Simulation summary

compound, system, theory, H − H(I4mm) [meV per atom]
2H delafossite AlAgO2, under an applied pressure of 8 GPa, optB88-vdW, -909.4